First-principles data

Q: What does ωB97M-V//ωB97X-D3(BJ) give for the gas-phase dissociative ionization e⁻ + TiCl3(NSi2H6) → TiCl2(NSi2H6)⁺ (rearranged) + Cl + 2 e⁻ (remark: not checked against measurements)?
A: The thermochemical threshold energy at 0 K is 11.36 eV.

Task: estimate the DFT-r2SCAN result for substitutional Cl at the O site in low-density amorphous InGaZnO₄ (ρ = 5.24 g/cm³) (charge -1, as a chloride ion, with two electrons trapped near it, with Cl bonded to Zn at 2.34 Å, In at 2.70 Å) (remark: a learned potential made the glass; the ion has left its site, so it's more like an interstitial near a neutral vacancy; a lower form of another sort isn't counted).
Answer: highest harmonic wavenumber of the defect's atoms, with the host held 246 cm-1 and Bader charge of that Cl -0.71 e

Q: What does transition-state theory on optB88-vdW//r²SCAN+rVV10 give for MoF6 adsorbed on a full inhibitor layer of (dimethylamino)trimethylsilane (bound by SiMe3(NMe2) + H* → SiC3H9* + C2H7N; 2.7 per nm²), less one molecule per cell, on OH-terminated amorphous Al₂O₃ (7.2 OH nm⁻²) (lateral cell area 1.11 nm², under 10 Pa of gas) (remark: not checked against measurements; one patch of a glass that a learned potential made; the slab has a lower form; with estimated vibrations)?
A: The log10 of the equilibrium fractional coverage by the intact molecule, ignoring reactions (400 °C) is -6.8.

Task: estimate the PBEsol on HSE06 geometries result for a Fe interstitial (Feᵢ) in 4H-SiC in P6₃mc, hexagonal (4H polytype, charge +1, spin 3/2, about C3v symmetry, nucleus: Si with 4 C at 1.86 to 1.88 Å, 3.93 Å from the atom with the most spin, mean of 3 alike).
Answer: net spin on the atom (in its Voronoi cell) 0.019 electrons

Task: estimate the scalar-relativistic MP2 result for an isolated pair of neutral C and Y atoms (lowest electronic state found, relative to the separate atoms) (remark: not checked against measurements).
Answer: interaction energy (0.4 Å apart) 968.6 eV, interaction energy (0.45 Å apart) 701.4 eV, interaction energy (0.5 Å apart) 520.9 eV, interaction energy (0.6 Å apart) 304.5 eV, interaction energy (0.7 Å apart) 183.6 eV and interaction energy (0.8 Å apart) 109.7 eV

Q: What does ωB97M-V//ωB97X-D3(BJ) give for gaseous Ir(EtCp)(CO)⁺ (cation of: carbonyl(ethylcyclopentadienyl)iridium)?
A: The ground-state spin multiplicity is 2.

Task: estimate the r²SCAN+rVV10 result for the reaction Hf(OiPr)3* + iPrOH(g) → Hf(OiPr)4* + H* (on O) at a top Hf atom (originally bonded to 6 O) on bare m-HfO₂(1̄11) surface (1.31 nm² supercell) (remark: not checked against measurements; a state may be metastable; crowded by its periodic images; the last uptake includes an O atom's return to its site).
Answer: reaction energy of the ligand's uptake -1.04 eV

Task: estimate the LAK on r²SCAN geometries result for an In atom (bonded to 5 O; to 6 O without the defect; 2.31 Å from the defect) at an O vacancy (charge 0; the missing O was bonded to 2 In and 1 Ga; nearest metals Ga at 1.4 Å, In at 1.8 Å, In at 2.3 Å, Zn at 2.7 Å and Zn at 3.4 Å) in amorphous In-Ga-Zn-O (In:Ga:Zn = 4:2:3) (remark: such values missed their lab check, which had only other elements; a learned potential made the glass).
Answer: quadrupole coupling C_Q of ¹¹⁵In 213 MHz

Task: estimate the DFT (LDA) result for P21/c ZrO₂ with 6.25% of the cations replaced by Co, charge-balanced by O vacancies at 3.12% site concentration (zero stress, one Zr₃₀Co₂O₆₂ special quasirandom structure (SQS)) (remark: not checked against measurements).
Answer: energy relative to the polar Pca21 phase -44.9 meV per formula unit

Q: What does LAK on r²SCAN geometries give for heavily germanium-doped GaN (P63mc, 2.78% of the nitrogen replaced, 1.2×10²¹ dopant atoms/cm³) (periodic charge-neutral doping, pristine r2SCAN lattice constants, SOC not included) (remark: not checked against measurements; the valence band edge is ill-defined)?
A: The calculated mean energy of the lowest majority-spin impurity band in the gap (above the valence band edge) is 0.50 eV, the calculated bottom of the lowest majority-spin impurity band in the gap (above the valence band edge) is 0.28 eV, the calculated top of the lowest majority-spin impurity band in the gap (above the valence band edge) is 0.69 eV, the filling of the lowest majority-spin impurity band in the gap is 100 %, the share on Ge of the lowest majority-spin impurity band in the gap is 30 % and the share on Ge's neighbors of the lowest majority-spin impurity band in the gap is 26 %.

Task: estimate the DD-RSH-CAM result for an Ir-for-In substitution (Ir_In) in bixbyite In₂O₃ (Wyckoff 8a site, 6-fold coordinated by O, mean neighbour distance 2.18 Å) (remark: a lower state may be missing; a further charge may be stable).
Answer: lowest stable charge 0.00 e

Q: What does HSE06-D3(BJ)//r²SCAN+rVV10 with a CCSD(T) cluster correction give for the etch step (*O)2SiF(OH) + HF(g) + NH3(g) → (*O)2SiF2 + H2O(g) + NH3(g) (HF replacing OH, with NH3 as the proton's relay) on α-quartz SiO2(0001) with 9.7 geminal silanols per nm² (1.44 nm² cell) (remark: r2SCAN+rVV10 missed its lab check on barriers; a higher saddle may lie on the way; the saddle covers only a later part of the step; the saddle covers only part of the step; the saddle may be that of another motion)?
A: The reverse barrier (from an intermediate) is 0.40 eV.

Q: What does r²SCAN+rVV10 give for a free-standing Hf₀.₅Zr₀.₅O₂ slab (parent phase: antipolar orthorhombic Pbca, orientation: (100), cation layers: 6) (Miller indices referred to a 10.0 × 5.2 × 5.1 Å cell, alternating Hf and Zr planes, 4 H₂O adsorbed per 27 Å² cell on each surface) (remark: not checked against measurements)?
A: The energy relative to the bulk monoclinic (P21/c) phase and free H2O at 0 K is -253.7 meV per cation and the energy of the crystal that it was cut from relative to the bulk monoclinic (P21/c) phase is 21.6 meV per cation.

Task: estimate the rev-vdW-DF2 result for the surface dissociation step Si₂H₆(ad) → 2 SiH₃(ad) on molybdenum(111) (remark: it probably has a faster way to split).
Answer: Si-Si distance in the transition state (breaking bond) 2.40 Å, magnitude of the transition state's imaginary frequency (rigid slab) 76 cm-1, net Bader charge on the adsorbate in the transition state -0.84 e and zero-point correction to the forward barrier -0.02 eV

Q: What does LAK ΔSCF on r²SCAN geometries give for an In atom (with a share of the trapped electrons; neighbours O at 2.17, 2.18 and 2.28 Å; nearest metal Zn at 2.75 Å; 3.66 Å from the defect) at interstitial H (charge -1; as a hydroxyl; nearest metals Zn at 2.5 Å, Zn at 2.5 Å, Zn at 2.6 Å, Ga at 2.7 Å and In at 2.8 Å) in amorphous In-Ga-Zn-O (In:Ga:Zn = 1:1:2) (remark: not checked against measurements; a learned potential made the glass; metals trap two of the electrons, and in HSE06 such forms are almost never as stable as charge +1; includes a lasting rearrangement of the glass; without the cell's charged background, about 0.2 eV higher per unit of positive charge)?
A: The core-level In 3d binding-energy shift (relative to its element's mean in the defect-free film) is 0.00 eV.

Task: estimate the HSE06//r²SCAN+rVV10 result for the initially bare AlN(101̄0) surface at HCl coverage of 3.2 nm⁻² (0.93 nm² supercell).
Answer: shift of the vacuum level from the unmodified surface (against the potential deep in the slab) 1.47 eV

Q: What does r²SCAN on HSE06 geometries give for a single vacancy paired with a H interstitial (V_C–Hᵢ) in cubic diamond (C) (charge -1, spin 1, about C3v symmetry, nucleus: H with 1 C at 1.07 Å, part of the defect, 1.95 Å from the atom with the most spin)?
A: The isotropic ¹H hyperfine coupling a is 2.47 MHz, the axial ¹H hyperfine coupling b (A∥ = a + 2b) is -0.72 MHz and the net spin on the atom (in its Voronoi cell) is 0.086 electrons.

Q: What does DFT-HSE06 give for an O atom (bonded to 2 Si at 1.62 Å with an angle of 171°; 2.2 Å from the defect's centre; 2.0 Å into the amorphous SiO2 from the interface) at an O vacancy (charge 0; 1.4 Å into the amorphous SiO2 from the interface) in a stack of model structure 2 for the SiO₂-on-Si(001) system (remark: one small model of the interface)?
A: The intrinsic-atomic-orbital (IAO) charge of O (ground state) is -0.93 e.

Q: What does optB88-vdW//rev-vdW-DF2 give for CH₃(ad) on a Rh(111) slab preloaded with 1.3 acac ligands per nm² (1.57 nm² cell, acac: acetylacetonate) (remark: the same calculation in rev-vdW-DF2 missed its lab check on clean surfaces)?
A: The adsorption energy (negative if bound) is -1.95 eV.

Task: estimate the DD-r²SCAN result for a N-for-Si substitution (N_Si) in zinc-blende SiGe (ordered phase of the alloy, minimum-energy defect configuration at each q) (remark: the same atoms are lower as another defect; not checked against measurements).
Answer: relaxation volume (charge -1, Fermi level at the valence band top) -17.1 Å³, relaxation volume (charge -1, Fermi level at the conduction band bottom) -14.4 Å³, slope of the formation energy with tensile biaxial strain in the (001) plane (charge -1, Fermi level at the valence band top) 120 meV/%, slope of the formation energy with tensile strain under uniaxial stress along [110] (charge -1, Fermi level at the valence band top, minimum over orientations) -11 meV/% and slope of the formation energy with tensile strain under uniaxial stress along [110] (charge -1, Fermi level at the valence band top, maximum over orientations) 127 meV/%

Task: estimate the rev-vdW-DF2 result for C substituting for S in free-standing monolayer 2H-MoS₂.
Answer: most stable charge with Fermi level in mid gap 0.00 e

Task: estimate the DFT-r2SCAN result for mode I cleavage on (110) in GaAs in F4̄3m, cubic (interlayer spacing 2.00 Å at the cut, mixed Ga/As termination on both faces).
Answer: rigid separation energy (at a rigid opening of 0.15 Å) 0.064 J/m², rigid separation energy (at a rigid opening of 0.3 Å) 0.228 J/m², rigid separation energy (at a rigid opening of 0.45 Å) 0.447 J/m², rigid separation energy (at a rigid opening of 0.6 Å) 0.690 J/m², rigid separation energy (at a rigid opening of 0.67 Å) 0.806 J/m² and rigid separation energy (at a rigid opening of 0.8 Å) 1.017 J/m²

Q: What does scalar-relativistic MP2 give for the vanadium–hafnium neutral-atom pair in isolation (lowest-lying state found, measured from the free-atom dissociation limit) (remark: not checked against measurements; lacks spin-orbit coupling, which matters here)?
A: The interaction energy (1 Å apart) is 117.3 eV and the interaction energy (1.1 Å apart) is 68.90 eV.

Q: What does ωB97M(2)//PBE0-D3(BJ) give for the gas-phase reaction Ti(NEtMe)4 + H2 → TiH(NEtMe)3 + HNEtMe (remark: not checked against measurements)?
A: The activation enthalpy at 298 K (one step, from separated reactants) is 116.1 kJ/mol.